Computed values

crystal & space group & system & method & remark & bulk modulus [GPa] & experimental value \\
\hline
LaScF$_6$ & P-3m1 & - & SevenNet-l3i5+D3(BJ) (machine-learned potential) & - & 89 & - \\
Cu2 S4 Ti1 Zn1 & I-42m & - & DFT (PBEsol) & - & 89 & - \\
Nb$_2$RuC & P6$_3$/mmc & - & PET-OMat-S (machine-learned potential) & - & 232 & - \\
HfVN$_2$ & P-6m2 & - & SevenNet-0 (machine-learned potential) & - & 254 & - \\
IrCoNiPdSi$_8$ & R3m & - & PET-OMat-S (machine-learned potential) & - & 151 & - \\
TaRu2Ag & Fm-3m & - & SevenNet-l3i5 (machine-learned potential) & - & 232 & - \\
Hg$_3$S$_2$Se & I-4m2 & - & DFT (PBEsol) & - & 57 & - \\
HfZrGe$_2$Si$_2$ & C2 & - & MACE-MPA-0 (machine-learned potential) & - & 129 & - \\
GaAlSb$_2$ & Pmc2$_1$ & - & MACE-MPA-0 (machine-learned potential) & - & 51 & - \\
rock-salt SnP & Fm-3m & - & DFT (PBE) & - & 75 & - \\
Sc$_3$Ga$_2$N$_5$ & C2/m & - & MACE-MPA-0 (machine-learned potential) & - & 197 & - \\
4H-SiC & - & P63mc symmetry prior to optimization & PBE+D3 & - & 218 & bulk modulus = 220 GPa (4H, 300 K, adiabatic, from measured elastic constants) \\
WMo$_3$S$_8$ & Cmcm & - & rev-vdW-DF2 & - & 63 & - \\
Ti$_2$N$_2$O & Cmc2$_1$ & - & MACE-MPA-0 (machine-learned potential) & - & 70 & - \\
TiO$_2$ & Fm-3m & same cell size and shape as HfO$_2$ & SevenNet-0 (machine-learned potential) & - & 140 & unstrained TiO2 (rutile, P42/mnm): bulk modulus = 213.6 GPa (single crystal, 298 K, isothermal, ultrasonic) \\
MgZnSn2O6 & R3 & - & rigid-ion Morse (force field) & - & 149 & - \\
Lu$_4$Bi$_3$P & Pm-3m & - & DFT (PBE) & doubtful & 61 & - \\
GaAlPSb & P3m1 & - & DFT (PBE) & - & 60 & - \\
Ca4ScNbSe8 & C2/m & - & PET-MAD-S 1.6 (machine-learned potential) & - & 49 & - \\
NbSiC$_2$ & P3m1 & - & PET-OMat-S (machine-learned potential) & - & 184 & - \\
HfZrNi$_6$B & P4mm & - & SevenNet-0 (machine-learned potential) & - & 196 & - \\
rock-salt YAs & Fm-3m & - & DFT (PBE) & - & 77 & - \\
Mn2Co & Fmmm & - & PET-OMat-S (machine-learned potential) & - & 186 & - \\
Ge$_2$SSe & P4/mmm & - & r2SCAN meta-GGA & - & 65 & - \\